DFT results

1. low-density amorphous InGaZnO4 (5.53 g/cm³), Ga atom (bonded to 4 O; 3.94 Å from the defect) at interstitial H (charge -1; as H on metal; nearest metals In at 1.7 Å, Zn at 2.7 Å, In at 2.7 Å, Zn at 3.9 Å and Ga at 3.9 Å): DFT (r2SCAN) (remark: such values missed their lab check; a learned potential made the glass; usually not the lowest form at this charge; includes a lasting rearrangement of the glass) ⁷¹Ga quadrupole coupling constant (C_Q) 10.8 MHz, asymmetry parameter η of the electric field gradient tensor 0.32